Computed values

Crystal	Case	Theory	Remark	Energy of the substitutional N above the most stable state of N there [eV]	Energy of the interstitial N above the most stable state of N there [eV]
N diffusion along the coincidence interface of Mo(110) with N-terminated wurtzite AlN(000-1)	matched at 6:5 surface cells, rotated by 19.5°, AlN strained by 1.4% and -0.6%	RPBE	the same calculation in r2SCAN missed its lab check; an idealized interface	0.08	0.00
N diffusion along the coincidence interface of Mo(110) with TiN(001)	coincidence-site match of 12:10 surface cells, θ = 26.2°, TiN strain -1.9%, -4.1%	DFT-PBEsol	the same calculation in r2SCAN missed its lab check; an idealized interface	1.39	0.00
N diffusion along the coincidence interface of Ru(0001) with Ta-terminated WC-type TaN(0001)	coincidence-site match of 16:13 surface cells, θ = 13.9°, TaN strain 2.2%, 2.2%	DFT-PBEsol	the same calculation in r2SCAN missed its lab check; an idealized interface	2.41	0.00
N diffusion along the Σ3 (111)[1-10] symmetric tilt grain boundary in fcc Cu	-	DFT (r2SCAN)	this method missed its lab check	0.85	0.00
N migration along the hcp Ru (11-24)[1-100] symmetric tilt GB	-	DFT (r2SCAN)	this method missed its lab check	1.02	0.00